{"formula": "monoclinic CdAg₂SiSe₃Te", "sg": "Cm", "case": "under biaxial strain of -3% in the (100) plane", "xc": "MS2", "calculated energy gap [eV]": 0.6}
{"formula": "Ga2Al3P5", "sg": "Cm", "case": "on the lattice of Ga2Al3As5", "xc": "optPBE-vdW", "calculated energy gap [eV]": 1.4}
{"formula": "monoclinic WMgSe₄", "sg": "C2/c", "xc": "HSEsol", "calculated energy gap [eV]": 0.6}
{"formula": "Al3N2P", "sg": "P3m1", "case": "+4.5% shear strain between [0001] and [11-20]", "xc": "optB88-vdW", "calculated energy gap [eV]": 0.0}